Simulation summary

- C54 TiSi2 (Fddd), +2.4% uniaxial deformation along [001], cell otherwise fixed: r2SCAN average nearest-neighbor distance 2.571 Å, shortest Ti–X distance (X in the first shell) 2.594 Å, maximum first-shell Ti–neighbour separation r_max 2.784 Å